First-principles data

Crystal & Space group & Case & lab value & Functional & Remark & Result \\
\hline
Fe1 O6 Pb1 Zr2 & P4/mmm, No. 123 & - & - & MACE-MPA-0 (machine-learned potential) & - & lowest optical phonon at the zone centre (negative if imaginary) -228.1 cm⁻¹ \\
cubic tungsten trioxide & - & -2% strain applied along the [110] axis & - & r2SCAN meta-GGA & - & lowest optical phonon at the zone centre (negative if imaginary) -284.6 cm⁻¹ \\
Al2 Ru1 & I4/mmm, No. 139 & - & - & SCAN & - & lowest optical phonon at the zone centre (negative if imaginary) 255.8 cm⁻¹ \\
Bi1 Cd1 Li1 & F-43m, No. 216 & - & - & DFT (PBEsol) & - & lowest optical phonon at the zone centre (negative if imaginary) 112.3 cm⁻¹ \\
As2 Ga3 P1 & Imm2, No. 44 & - & - & PET-OMat-S (machine-learned potential) & - & lowest optical phonon at the zone centre (negative if imaginary) 74.93 cm⁻¹ \\
CaTl2Sn & P4/mmm & - & - & PET-OMAD-S (machine-learned potential) & - & lowest optical phonon at the zone centre (negative if imaginary) 50.47 cm⁻¹ \\
Ge1 O4 Pb1 & Cmmm, No. 65 & - & - & SevenNet-l3i5+D3(BJ) (machine-learned potential) & - & lowest optical phonon at the zone centre (negative if imaginary) 73.26 cm⁻¹ \\
rubidium telluride & P6_3/mmc, No. 194 & under 6 GPa & - & DFT-LDA & - & lowest optical phonon at the zone centre (negative if imaginary) 51.52 cm⁻¹ \\
Ca2 Ni1 O6 W1 & Fm-3m, No. 225 & - & - & MACE-MPA-0 (machine-learned potential) & - & lowest optical phonon at the zone centre (negative if imaginary) -227.0 cm⁻¹ \\
PbAl2Te4 & I422 & - & - & SCAN & - & lowest optical phonon at the zone centre (negative if imaginary) -56.82 cm⁻¹ \\
In2Sc3N5 & R-3m & - & - & PET-OMAD-S (machine-learned potential) & - & lowest optical phonon at the zone centre (negative if imaginary) 92.38 cm⁻¹ \\
Ag1 Cu3 O2 & R-3m, No. 166 & - & - & DFT (PBEsol) & - & lowest optical phonon at the zone centre (negative if imaginary) 80.71 cm⁻¹ \\
Ba2 Cl1 F2 I1 & P4mm, No. 99 & +0.5% strain applied along the [110] axis & - & DFT (PBEsol) & - & lowest optical phonon at the zone centre (negative if imaginary) 61.23 cm⁻¹; mean electronic relative permittivity 3.360 \\
Rb3K3Ag2O2 & P4mm & - & - & PBE+D4 & - & lowest optical phonon at the zone centre (negative if imaginary) 32.75 cm⁻¹ \\
Ca1 Mg1 O3 Zn1 & P3m1, No. 156 & - & - & DFT (PBEsol) & - & lowest optical phonon at the zone centre (negative if imaginary) 58.09 cm⁻¹; mean electronic relative permittivity 3.813 \\
Al1 As1 Ga1 Sb1 & R3m, No. 160 & under 1 GPa & - & PET-MAD-S 1.6 (machine-learned potential) & - & lowest optical phonon at the zone centre (negative if imaginary) 58.92 cm⁻¹ \\
orthorhombic silicon disulfide & Ibam, No. 72 & - & - & DFT-LDA & doubtful: it relaxed to a cell whose proportions differ from the given one's by over 8% & lowest optical phonon at the zone centre (negative if imaginary) 83.28 cm⁻¹ \\
rock-salt ZrN & Fm-3m & +1.5% uniaxial strain along [001] & - & r2SCAN meta-GGA & - & lowest optical phonon at the zone centre (negative if imaginary) 450.0 cm⁻¹ \\
ordered Mg0.25Zn0.75O & Amm2, No. 38 & - & - & DFT (PBEsol) & - & lowest optical phonon at the zone centre (negative if imaginary) 86.99 cm⁻¹ \\
Mg1 Pb1 S2 & R-3m, No. 166 & - & - & PET-MAD-S 1.6 (machine-learned potential) & - & lowest optical phonon at the zone centre (negative if imaginary) 81.25 cm⁻¹ \\
AuCu3Sn4 & P-6m2 & - & - & PET-OMAD-S (machine-learned potential) & - & lowest optical phonon at the zone centre (negative if imaginary) 32.21 cm⁻¹ \\
anatase titanium dioxide & I4_1/amd, No. 141 & -2.4% strain applied along the [001] axis & - & GFN1-xTB (tight binding) & - & lowest optical phonon at the zone centre (negative if imaginary) 44.46 cm⁻¹ \\
2H delafossite copper aluminum oxide & - & -3% strain applied along the [0001] axis & - & DFT (PBEsol) & - & lowest optical phonon at the zone centre (negative if imaginary) 54.79 cm⁻¹ \\
ordered Cd0.5Zn0.5Te & P-4m2, No. 115 & -1% strain applied along the [100] axis & - & bond-order (force field) & - & lowest optical phonon at the zone centre (negative if imaginary) 88.70 cm⁻¹ \\
ordered CdS0.6Se0.4 & R3m, No. 160 & (0001) biaxial strain, ε = +1% & - & r2SCAN meta-GGA & - & lowest optical phonon at the zone centre (negative if imaginary) 25.69 cm⁻¹ \\
A-type yttrium oxide & - & under 5 GPa & Y2O3 (Ia-3) at ambient pressure: electronic permittivity 3.72 (square of refractive index) & DFT (PBE) & - & lowest optical phonon at the zone centre (negative if imaginary) 140.7 cm⁻¹; mean electronic relative permittivity 4.446 \\
Al4 Cu1 Pt1 & P4/mmm, No. 123 & - & - & MACE-MPA-0 (machine-learned potential) & - & lowest optical phonon at the zone centre (negative if imaginary) 50.40 cm⁻¹ \\
Cr3SnO8 & Pmmm & - & - & PET-OMat-S (machine-learned potential) & - & lowest optical phonon at the zone centre (negative if imaginary) 91.08 cm⁻¹ \\
O3 Se3 Sr2 Zr2 & Pmmm, No. 47 & - & - & SevenNet-0 (machine-learned potential) & - & lowest optical phonon at the zone centre (negative if imaginary) -372.5 cm⁻¹ \\
WCoNiPdSi8 & R3m & - & - & PET-OMat-S (machine-learned potential) & - & lowest optical phonon at the zone centre (negative if imaginary) 60.58 cm⁻¹ \\
ordered Ge0.25Si0.75 & C2/m, No. 12 & - & - & PET-OMat-S (machine-learned potential) & - & lowest optical phonon at the zone centre (negative if imaginary) 92.53 cm⁻¹ \\
In1 N4 Zr3 & Pm-3m, No. 221 & - & - & DFT (PBE) & - & lowest optical phonon at the zone centre (negative if imaginary) 134.0 cm⁻¹ \\